{"formula": "InGaZnO4 in the amorphous phase", "case": "O atom (bonded to 1 In, 1 Ga and 1 Zn; 2.87 Å from the defect) at an O vacancy (charge 0; the missing O was bonded to 2 In, 1 Ga and 1 Zn; nearest metals Ga at 1.4 Å, In at 2.0 Å, Zn at 2.5 Å, In at 2.7 Å and Zn at 3.2 Å)", "xc": "DFT-r2SCAN", "remark": "not checked against measurements; a learned potential made the glass; with the core hole its sign may differ", "O 1s XPS binding energy shift (initial-state approximation) referenced to the mean of all O sites in the defect-free film [eV]": 0.06, "initial-state O 1s core-level shift (CLS) from the same atom's binding energy in the pristine structure [eV]": -0.01}
{"formula": "In2O3 in the amorphous phase", "case": "O atom (bonded to 3 In; 2.41 Å from the defect) at an O vacancy (charge +2; the missing O was bonded to 4 In; nearest metals In at 2.1 Å, In at 2.2 Å, In at 2.3 Å, In at 2.7 Å and In at 3.5 Å)", "xc": "DFT-r2SCAN", "remark": "not checked against measurements; a learned potential made the glass; the structure isn't a minimum in HSE06; includes a lasting rearrangement of the glass; without the cell's charged background, about 0.2 eV higher per unit of positive charge; with the core hole its sign may differ", "O 1s XPS binding energy shift (initial-state approximation) referenced to the mean of all O sites in the defect-free film [eV]": -0.33, "initial-state O 1s core-level shift (CLS) from the same atom's binding energy in the pristine structure [eV]": 0.60}
{"formula": "amorphous In-Ga-Zn oxide (In:Ga:Zn = 3:1:2)", "case": "O atom (bonded to 2 In and 1 Zn; 2.67 Å from the defect) at an O vacancy holding one H (charge -1; as H on metal; the missing O was bonded to 4 In; nearest metals In at 1.9 Å, In at 2.0 Å, In at 2.3 Å, In at 2.3 Å and Ga at 3.5 Å)", "xc": "DFT-r2SCAN", "remark": "not checked against measurements; a learned potential made the glass; metals trap two of the electrons, and in HSE06 such forms are almost never as stable as charge +1; without the cell's charged background, about 0.2 eV higher per unit of positive charge; with the core hole its sign may differ", "O 1s XPS binding energy shift (initial-state approximation) referenced to the mean of all O sites in the defect-free film [eV]": -0.40, "initial-state O 1s core-level shift (CLS) from the same atom's binding energy in the pristine structure [eV]": -0.51}
{"formula": "a-InGaZnO (In:Ga:Zn = 10:1:1)", "case": "O atom (bonded to 2 In and 1 Ga; 1.75 Å from the defect) at interstitial H (charge +1; as a hydroxyl; nearest metals Ga at 2.4 Å, In at 2.6 Å, In at 2.9 Å, In at 3.1 Å and In at 3.3 Å)", "xc": "DFT-r2SCAN", "remark": "not checked against measurements; a learned potential made the glass; includes a lasting rearrangement of the glass; without the cell's charged background, about 0.2 eV higher per unit of positive charge; with the core hole its sign may differ", "O 1s XPS binding energy shift (initial-state approximation) referenced to the mean of all O sites in the defect-free film [eV]": -0.12, "initial-state O 1s core-level shift (CLS) from the same atom's binding energy in the pristine structure [eV]": 0.10}